{"compound": "MgZr6Al", "space_group": "Amm2, #38", "method": "MS-PBEl", "remark": "doubtful: it includes the strain energy of another functional's geometry", "ΔHf [eV per atom]": -0.15}
{"compound": "UAsSe", "space_group": "P4/nmm, #129", "method": "r²SCAN", "ΔHf [eV per atom]": -1.34}
{"compound": "Nb7Ge", "space_group": "I4/mmm", "method": "PBEsol", "ΔHf [eV per atom]": -0.08}
{"compound": "ordered AlP0.875As0.125", "space_group": "Fmm2, #42", "method": "r²SCAN+D3(BJ)", "remark": "doubtful: it includes the strain energy of another functional's geometry", "ΔHf [eV per atom]": -0.72}
{"compound": "PdNb2Se6", "space_group": "C2/m", "method": "optPBE-vdW", "remark": "doubtful: it includes the strain energy of another functional's geometry", "ΔHf [eV per atom]": -0.60}
{"compound": "HgPbMn2Te4", "space_group": "C2/m, #12", "method": "r²SCAN", "ΔHf [eV per atom]": -0.38}
{"compound": "Ni5CuAl4", "space_group": "P4/mmm, #123", "method": "r²SCAN", "ΔHf [eV per atom]": -0.56}
{"compound": "ordered Cd0.6Hg0.4S0.2Te0.8", "space_group": "R3m, #160", "method": "r²SCAN", "ΔHf [eV per atom]": -0.42}
{"compound": "Pt3AuZn4", "space_group": "P4/mmm, #123", "method": "MACE-MPA-0 (machine-learned potential)", "ΔHf [eV per atom]": -0.48}
{"compound": "TiCu6Al5", "space_group": "Cmmm", "method": "PET-MAD-S 1.6 (machine-learned potential)", "remark": "doubtful: it relaxed to a cell whose proportions differ from the given one's by over 8%", "ΔHf [eV per atom]": -0.21}
{"compound": "copper indium diselenide", "space_group": "Ima2, #46", "system": "C2 order", "method": "HSE06", "remark": "doubtful: it includes the strain energy of another functional's geometry", "ΔHf [eV per atom]": -0.56, "measured": "CuInSe2 (I-42d): formation enthalpy -200 kJ/mol"}
{"compound": "C40 tantalum disilicide", "method": "RPA@r²SCAN", "ΔHf [eV per atom]": -0.44, "measured": "formation enthalpy -28 kcal/mol (298 K)"}
{"compound": "manganese telluride", "space_group": "P42/mnm, #136", "method": "PET-OMat-S (machine-learned potential)", "remark": "not the ground state", "ΔHf [eV per atom]": -0.06, "measured": "MnTe (P63/mmc): formation enthalpy -26.6 kcal/mol (298 K, calorimetry)"}
{"compound": "TlNaZn3O4", "space_group": "Cm, #8", "method": "LDA", "remark": "doubtful: it includes the strain energy of another functional's geometry", "ΔHf [eV per atom]": -1.60}
{"compound": "silver dicyanamide", "space_group": "Pnma, #62", "method": "PET-OMat-S (machine-learned potential)", "remark": "doubtful: it relaxed to a cell whose proportions differ from the given one's by over 8%", "ΔHf [eV per atom]": 0.29}
{"compound": "fluorite-type tin dioxide", "method": "HSE06+D3(BJ)", "remark": "doubtful: it includes the strain energy of another functional's geometry", "ΔHf [eV per atom]": -1.57, "measured": "SnO2 (tetragonal, P42/mnm): formation enthalpy -581 kJ/mol (293 K)"}
{"compound": "CaLaY2Te4", "space_group": "Imma, #74", "system": "Imma order with 46% unlike pairs", "method": "TM", "ΔHf [eV per atom]": -1.54}
{"compound": "PtAu3Pd3Al", "space_group": "C2/c", "method": "r²SCAN", "ΔHf [eV per atom]": -0.31}
{"compound": "LaCoSnN", "space_group": "P4/nmm, #129", "method": "MACE-MPA-0 (machine-learned potential)", "ΔHf [eV per atom]": -0.56}
{"compound": "CaIrCoSi2", "space_group": "F222", "system": "F222 order", "method": "MACE-MPA-0 (machine-learned potential)", "ΔHf [eV per atom]": -0.78}
{"compound": "Sc3RhCo2", "space_group": "I4/mmm", "system": "I4/mmm order with 67% unlike pairs", "method": "r²SCAN", "remark": "doubtful: it includes the strain energy of another functional's geometry", "ΔHf [eV per atom]": -0.56}
{"compound": "CsHgBr3", "space_group": "Pm-3m, #221", "method": "r²SCAN", "ΔHf [eV per atom]": -1.27}
{"compound": "HfTa3O6", "space_group": "R-3, #148", "method": "PBEsol", "ΔHf [eV per atom]": -2.74}
{"compound": "Na2CdSnSe4", "space_group": "I-4, #82", "method": "PBEsol", "ΔHf [eV per atom]": -0.69}